Computed values

rhombohedral PbB$_2$GeO$_6$ (R-3, #148), +3% (0001) biaxial strain, out-of-plane dimension fixed by HSE06@PBE => calculated bandgap 4.90 eV
rhombohedral ordered Cd$_{0.5}$Zn$_{0.5}$SnO$_3$ (R3, #146), shear strain of +3% between the [11-20] and [0001] directions by DFT (PBE) => calculated bandgap 1.08 eV